Computed values

HSE06 ΔSCF predicts that a Si atom (bonded to 1 F at 1.57 Å and 3 O at 1.61 to 1.67 Å; bonded to the added F; 1.4 Å into the amorphous SiO2 from the interface) at an O vacancy with added 2 F (charge 0; 0.1 Å into the amorphous SiO2 from the interface) in a stack of monoclinic HfO₂(001) slab supported on non-crystalline SiO₂ (remark: atoms' shifts narrowly missed their lab check; one small model of the interface; atoms move off their sites; the frozen core made Si's shifts 12% too large in test molecules) has a Si 2p BE shift (reference: mean peak position inside the amorphous SiO₂, defect absent) of 0.37 eV.

r²SCAN ΔSCF on HSE06 geometries gives a Si atom (bonded to 4 O at 1.59 to 1.63 Å; bonded to the added O; 4.3 Å into the amorphous SiO2 from the interface) at a Si dangling bond (backed by three O) with added OH (charge 0; 4.5 Å into the amorphous SiO2 from the interface) in a stack of SiO2 on Si0.75Ge0.25(110) strained to Si (remark: atoms' shifts narrowly missed their lab check; one small model of the interface; the frozen core made Si's shifts 12% too large in test molecules) a ΔEB(Si 2p) relative to the same atom in the defect-free system of 0.26 eV.

PBEsol ΔSCF on HSE06 geometries predicts that a Si atom (bonded to 3 O at 1.62 to 1.64 Å and 1 Si at 2.39 Å; 1.5 Å from the defect's centre; 1.3 Å into the amorphous SiO2 from the interface) at an O vacancy (charge 0; 2.7 Å into the amorphous SiO2 from the interface) in a stack of Si(001)–SiO₂ interface subjected to a biaxial compression of 1.5% (remark: atoms' shifts narrowly missed their lab check; one small model of the interface; the frozen core made Si's shifts 12% too large in test molecules; includes this model's interface dipole) has a Si 2p binding energy shift with respect to the average in the interior of defect-free silicon of 2.84 eV, an initial-state part of ΔEB(Si 2p) w.r.t. the mean EB of interior sites in the Si with the defect absent of 1.40 eV and a final-state component of the Si 2p CLS (vs. defect-free Si interior average) of 1.44 eV.

HSE06 ΔSCF gives a Si atom (bonded to 2 O at 1.64 to 1.66 Å, 1 C at 1.87 Å and 1 Si at 2.51 Å; 1.5 Å from the defect's centre; 0.4 Å into the amorphous SiO2 from the interface) at an O vacancy (charge 0; 0.3 Å into the amorphous SiO2 from the interface) in a stack of SiO₂ on a 4H-SiC(11̄00) substrate (remark: atoms' shifts narrowly missed their lab check; one small model of the interface; the frozen core made Si's shifts 12% too large in test molecules) a ΔEB(Si 2p) relative to the same atom in the defect-free system of -0.72 eV.